Computed values

Ga4AlInAs2Sb4 (C2) by DFT-LDA (remark: doubtful: it includes the strain energy of another functional's geometry) -> mixing enthalpy with respect to Imm2 Ga2AlAsSb2 and Imm2 Ga2InAsSb2 -0.623 meV/atom